{"formula": "VBiF₆", "sg": "R-3", "xc": "DFT (r2SCAN)", "lattice constant a [Å]": 5.296, "density [g/cm³]": 5.197, "mean distance to the nearest neighbour [Å]": 1.985}
{"formula": "C₃H₅N₉", "sg": "P-1", "case": "+2% biaxial strain in the (001) plane, other dimensions held", "xc": "r2SCAN+D3(BJ)", "mean electron mass [m_e]": 2.55}
{"formula": "BiZrEr", "sg": "P4/nmm", "case": "at 6 GPa", "xc": "hybrid DFT (HSE06)", "calculated band gap [eV]": 0.00}
{"formula": "La₃CaSe₄", "sg": "Cmmm", "xc": "DFT (r2SCAN)", "density of states within about 0.2 eV of the Fermi level [states/eV per atom]": 0.497, "shear modulus (Hill average) [GPa]": 35.90, "Young's modulus (Hill average) [GPa]": 91.35, "Poisson's ratio (Hill average)": 0.272, "longitudinal speed of sound in a polycrystal [km/s]": 4.468, "transverse speed of sound in a polycrystal [km/s]": 2.500}
{"formula": "NaSb", "sg": "P2₁/c", "lab value": "band gap = 0.82 eV", "xc": "HSE06@PBE", "calculated smallest direct gap [eV]": 1.006}
{"formula": "AlGaIn₅N₇", "sg": "R3m", "case": "-0.5% uniaxial strain along [0001]", "xc": "DFT (r2SCAN)", "volume [Å³/atom]": 11.5}
{"formula": "hafnium trisulfide (HfS₃)", "sg": "P2₁/m", "xc": "rev-vdW-DF2", "volume [Å³/atom]": 20.4}
{"formula": "ZrSrSbPO₈", "sg": "Cm", "case": "on the lattice of SrZrSbAsO8", "xc": "hybrid DFT (HSE06)", "remark": "doubtful", "hole mass (harmonic mean over directions) [m_e]": 4.857}